{"compound": "Ru", "space_group": "P63/mmc, No. 194", "system": "free-standing [2-1-10] nanowire (d = 1.51 nm), 36 atoms per period", "method": "RPBE on rescaled r2SCAN geometries", "remark": "this method missed its lab check on elements' work functions", "electron work function [eV]": 4.56}
{"compound": "CH3O adlayer on Si-terminated CoSi2(111)", "system": "1.12 nm² of surface per periodic cell", "method": "rev-vdW-DF2", "surface work function at 0.9 adsorbates/nm² [eV]": 4.94, "mean net charge per adsorbate from Bader analysis, coverage 0.9 per nm² [e]": -0.80}
{"compound": "Ir", "space_group": "Fm-3m, No. 225", "system": "freestanding 1.09-nm-thick (110)-oriented thin film, thickness of 8 atomic planes", "method": "RPBE on rescaled r2SCAN geometries", "remark": "this method missed its lab check on elements' work functions", "electron work function [eV]": 4.68}
{"compound": "an adlayer of atomic Si on Mo(321)", "system": "1.11 nm² cell", "method": "rev-vdW-DF2", "surface work function at 0.9 adsorbates/nm² [eV]": 4.55, "mean net charge per adsorbate from Bader analysis, coverage 0.9 per nm² [e]": -0.41, "surface work function at 2.7 adsorbates/nm² [eV]": 4.76, "mean net charge per adsorbate from Bader analysis, coverage 2.7 per nm² [e]": -0.41, "surface work function at 5.4 adsorbates/nm² [eV]": 4.76, "mean net charge per adsorbate from Bader analysis, coverage 5.4 per nm² [e]": -0.33}
{"compound": "AlRu", "space_group": "Pm-3m, No. 221", "system": "freestanding 1.9-nm-thick (110)-oriented thin film, 9 atomic planes, ordered array of 7.9 N adatoms per nm² on the upper surface", "method": "RPBE on rescaled r2SCAN geometries", "remark": "this method missed its lab check on elements' work functions", "WF (avg. of top and bottom faces) [eV]": 5.07}
{"compound": "Cu(100) slab, initially bare, with I surface coverage of 1.0 atoms per square nanometre", "system": "simulation cell with a 1.01 nm² cross-section parallel to the surface", "method": "RPBE//r2SCAN+rVV10", "remark": "r2SCAN+rVV10 missed its lab check on level shifts", "E_vac − E_F [eV]": 4.30, "change in work function from the unmodified surface [eV]": -0.04}